DFT results

Boltzmann equation in r2SCAN+rVV10 predicts that Ho3GaTe2 (Immm) (remark: without scattering by electrons; metallic, and in good metals electrons carry most of the heat; the lattice part leaves out scattering by electrons, so may be too high) has a r2SCAN+rVV10 anisotropy ratio (max/min) of the lattice thermal conductivity at 300 K of 1.24, a minimum over directions of the lattice thermal conductivity (LTC) at 300 K using r²SCAN with a dispersion correction of 10.59 W/m·K and an orientation-averaged phonon thermal conductivity at 300 K from r²SCAN Boltzmann transport calculations of 11.87 W/m·K.

Boltzmann equation in r2SCAN+rVV10 predicts that Cd2Sn2Sb3As (C2) (remark: without scattering by electrons) has a r2SCAN+rVV10 anisotropy ratio (max/min) of the lattice thermal conductivity at 300 K of 1.09, a minimum over directions of the lattice thermal conductivity (LTC) at 300 K using r²SCAN with a dispersion correction of 4.19 W/m·K and an orientation-averaged phonon thermal conductivity at 300 K from r²SCAN Boltzmann transport calculations of 4.43 W/m·K.

Boltzmann equation in r2SCAN+rVV10 predicts that Cd2Sn2Sb3P (C2) (remark: without scattering by electrons) has a r2SCAN+rVV10 anisotropy ratio (max/min) of the lattice thermal conductivity at 300 K of 1.04, a minimum over directions of the lattice thermal conductivity (LTC) at 300 K using r²SCAN with a dispersion correction of 4.32 W/m·K and an orientation-averaged phonon thermal conductivity at 300 K from r²SCAN Boltzmann transport calculations of 4.39 W/m·K.

Boltzmann equation in r2SCAN+rVV10 predicts that Sn3Te4 (R-3m) (remark: without scattering by electrons; metallic, and in good metals electrons carry most of the heat; the lattice part leaves out scattering by electrons, so may be too high) has a r2SCAN+rVV10 anisotropy ratio (max/min) of the lattice thermal conductivity at 300 K of 4.31, a lowest directional κ_L at 300 K (r2SCAN, phonon BTE) of 0.51 W/m·K and an orientation-averaged phonon thermal conductivity at 300 K from r²SCAN Boltzmann transport calculations of 1.62 W/m·K.